First-principles data

1. monoclinic Hf4NbMoC4N2 (space group #5): mBEEF (remark: doubtful: it includes the strain energy of another functional's geometry) Hf4NbMoN6–Hf4NbMoC6 mixing energy (Amm2 endmembers as reference) 0.036 meV/atom